* GaAlSb2 (space group P-4m2): PET-OMat-S (machine-learned potential) lowest optical phonon at the zone centre (negative if imaginary) 63.32 cm⁻¹
* monoclinic MgCd2ZnO4 (space group Pm, #6): MACE-MPA-0 (machine-learned potential) lowest optical phonon at the zone centre (negative if imaginary) 57.75 cm⁻¹